DFT results

PBEsol ΔSCF on r2SCAN+rVV10 geometries predicts that a surface Mo atom (bonded to 2 O and 10 Mo, and to S of the adsorbate; 1.0 Å below the adsorbate-free surface's top heavy atom) beside intact adsorbed EtSH on O-covered Mo(110) (0.50 ML, threefold sites, 2×1) (θ = 0.89 nm⁻²) (remark: its lab check passed, but had no case like this; at best metastable, as a reacted form is lower) has an E_B(Mo 3d5/2) (E_F = 0, calibrated to one experimental line) of 228.30 eV and a Mo 3d5/2 core-level shift with respect to the substrate line of 0.40 eV.